Computed values

compound  symmetry  system  method  result  measured
BiSb3As6  R3m, no. 160  -  HSE06+D3  volume 23.6 Å³/atom  -
Ca3Ta2Nb4O12  Pmm2, no. 25  -  PBEsol  bulk modulus 168 GPa  -
LaSiN2F  C2221, no. 20  -  r²SCANh  net magnetic moment 0.00 μB/atom  -
CsNbTe2  P63/mmc, no. 194  -  r²SCAN+rVV10  volume 30.5 Å³/atom  -
SiO2  Fdd2, no. 43  -  r2SCAN  formation energy -3.05 eV/atom  SiO2 (crII): formation enthalpy = -910.7 kJ/mol (298.15 K, crystalline, low-temperature phase)
NaLa2BiTeSe(01-14) surface  P-3m1, no. 164  -  r²SCAN+rVV10  surface energy 0.51 J/m2  -
KZnGa2Si2AsSe2  P3m1, no. 156  temperature: 300  Boltzmann equation in PET-MAD, on a structure that the potential relaxed and DFT didn't  share of the lattice thermal conductivity that is tunnelling between modes at 300 K by the Boltzmann equation in a learned potential 2.26 %; share of the heat-carrying phonons' scattering that is by four-phonon collisions at 300 K by the Boltzmann equation in a learned potential 9.1 %; free path beyond which half of the heat is carried at 300 K by the Boltzmann equation in a learned potential 19.9 nm; lattice thermal conductivity along a at 300 K by the Boltzmann equation in a learned potential 7.27 W/(m K); lattice thermal conductivity along b at 300 K by the Boltzmann equation in a learned potential 7.27 W/(m K); lattice thermal conductivity along c at 300 K by the Boltzmann equation in a learned potential 1.76 W/(m K)  -
GaAlSi2Se2  P-3m1, no. 164  -  r²SCAN+D4  shear modulus 23 GPa; Young's modulus 58 GPa  -
Mg2FeGaAl2O8  Imm2, no. 44  -  r²SCAN+U  density 4.32 g/cm³; energy above competing phases 26 meV/atom  -
ScZrPd6  P4/mmm, no. 123  -  r2SCAN  shear modulus 82 GPa; Young's modulus 212 GPa  -
BeTe  P63/mmc, no. 194  -  HSE06+D3  net magnetic moment 0.00 μB/atom  -
Bi4GeSe7  P-3m1  -  HSE06  theoretical least direct gap 0.73 eV  -
Fe2Co7Al2B8(110) surface  I-4m2, no. 119  -  r2SCAN  surface energy 2.24 J/m2  -
LiAl3N2O2F12  R-3m, no. 166  -  r²SCAN+rVV10  volume 11.6 Å³/atom  -
TlPb2InSe4  Cmmm, no. 65  -  r2SCAN  theoretical band gap 0.42 eV  -
KTiTaO5  Pnma  -  r2SCAN  volume 14.1 Å³/atom  -
Zr5SnTe2  I4/mcm, no. 140  -  r²SCAN+rVV10  formation energy -0.71 eV/atom  -
ordered Mg0.5Zn0.5S  P-4m2, no. 115  -  HSE06  theoretical least direct gap 3.62 eV; density 3.00 g/cm³; energy above competing phases 17 meV/atom  -
CaPrCo4P4  P4/mmm, no. 123  -  r2SCAN  formation energy -0.92 eV/atom  -
Li2Sn2Te3  R-3m, no. 166  -  HSE06  theoretical band gap 0.99 eV  -
ZnSnN2  Pmc21, no. 26  -  HSE06  theoretical band gap 1.35 eV  -
Cs2CoReO6  P1, no. 1  -  r²SCAN+U  formation energy -1.78 eV/atom  -
TaVO4  I41md, no. 109  -  HSE06, on the structure from r²SCAN+U, of the electrons alone, at long wavelengths  refractive index 2.253; birefringence 0.042  -
Zr4C3Br2  P-3m1  -  r2SCAN  volume 17.3 Å³/atom  -